DFT results

Compound & Space group & System & Functional & Remark & Result & lab value \\
\hline
Fe$_6$Ni$_{16}$Si$_7$ (iron nickel silicide) & Fm$\bar{3}$m & - & r²SCAN & - & max. atomic moment 3.29 μB; magnetization 0.80 T; magnitude of the spin polarization at the Fermi level 13 %; min(E$_{non}$-FM) − E$_{FM}$ 14 meV per magnetic atom & - \\
SrB5C2N2H3 & Cm & - & HSE06 & - & calculated bandgap 3.1 eV & - \\
AlZn$_{24}$Cd$_7$PTe$_{31}$ & Cm & - & HSEsol & - & net magnetic moment μ 0.0 μB/atom & - \\
Pd3IrTe4 & P-3m1 & (01-13) surface & r²SCAN & - & surface energy σ 0.5 J/m^2 & - \\
LiTlO$_2$ (lithium thallium oxide) & I4$_1$/amd & - & r2SCAN+rVV10 & - & calculated E$_g$ (direct) 1.75 eV & - \\
NiHg$_2$S (nickel mercury sulfide) & R3m & - & r²SCAN & - & net magnetic moment μ 0.0 μB/atom & - \\
Cs-Ag-Au compound Cs$_2$AgAu$_2$ & Cmce & - & r2SCAN+rVV10 & - & calculated density 8.15 g cm⁻³; energy of cohesion 2.65 eV/atom; total density of states (TDOS) at E$_F$ 0.357 per eV per atom & - \\
pyrochlore Sc2Si2O7 & Fd-3m & - & HSE06 & - & calculated E$_g$ (direct) 5.76 eV & - \\
CuHfRuNb7O21 & P1 & - & HSE06 & - & calculated bandgap 2.0 eV & - \\
calcite-type ScBO$_3$ & - & neutral V$_{Sc}$ defect & r²SCAN & - & change in net magnetic moment per vacancy 3 μB & - \\
Sc-Pt compound Sc$_3$Pt & P6$_3$/mmc & - & r²SCAN & - & V/N 20 Å³ per atom & - \\
Ruddlesden-Popper SnBa$_2$O$_4$ & - & - & HSE06 & - & calculated bandgap 4.4 eV & - \\
Mg2CdTe3 & Cc & Li on Mg's site & the study of a defect (r2SCAN+rVV10, against HSE06's band edges, with one trapped carrier's self-interaction removed) & - & dopant E$_{form}$ (mid-gap Fermi level) 0.19 eV & - \\
GdScWO$_6$ (gadolinium scandium tungsten oxide) & P321 & - & BEEF-vdW & the magnetic order is undecided & net magnetic moment μ 0.3 μB/atom & - \\
ZnMnO2 & R-3m & - & r2SCAN+U & - & calculated density 6.12 g cm⁻³; decomposition energy (negative if stable) 61 meV per atom & - \\
Mg$_6$SbPN$_2$ & Fm$\bar{3}$m & - & a search for surface states (r2SCAN) & the crystal distorts in a learned potential & calculated portion of the bandgap spanned by surface states 0.38 eV; calculated intrusion of filled surface bands into the bulk gap 0.00 eV; calculated extent of unoccupied surface states into the band gap 0.38 eV & - \\
Ba$_6$Cm$_2$Mo$_3$O$_{18}$ & R$\bar{3}$ & - & r2SCAN+U & - & formation energy per atom -2.9 eV/atom & - \\
Nb-Ni-Pd compound Nb$_2$Ni$_3$Pd$_3$ & P2$_1$/m & (001) surface plane, slab: large & the study of adsorption in BEEF-vdW (on RPBE's structures) & - & σ$_{BEEF}$-vdW(ΔE$_{ads}$(C)) 0.29 eV; σ$_{BEEF}$-vdW(ΔE$_{ads}$(O)) 0.15 eV; BEEF-vdW error estimate for the adsorption energy of carbon relative to that of oxygen 0.37 eV & - \\
Na$_6$CaS$_4$O$_{16}$ & C2 & - & r2SCAN+rVV10 & - & calculated density 2.72 g cm⁻³; decomposition energy (negative if stable) 19 meV per atom; energy of cohesion 4.55 eV/atom & - \\
Li3V4B10F2 & R-3m & - & r²SCAN & - & net magnetic moment μ 0.0 μB/atom & - \\
AlLaSrGeN$_4$ & I$\bar{4}$ & - & HSE06 & - & calculated E$_g$ (direct) 4.07 eV; calculated energy gap including spin-orbit interaction 3.85 eV; calculated density 5.63 g cm⁻³; decomposition energy (negative if stable) 107 meV per atom & - \\
Hg(UO2)2(SeO4)3 & P-1 & - & G0W0 from r2SCAN & - & calculated G0W0 band gap 5.21 eV & - \\
Cu2Sb & P4/nmm & - & r²SCAN & - & calculated density 8.53 g cm⁻³; energy of cohesion 3.41 eV/atom; total density of states (TDOS) at E$_F$ 0.273 per eV per atom & density 8.42 g/cm³ (cuprostibite, calculated from cell, natural mineral, X-ray) \\
8H-SiC & - & - & r²SCAN & - & CBM effective mass 0.37 mₑ & SiC (alpha, wurtzite, P63mc): electron mass 0.6 m_e (300 K) \\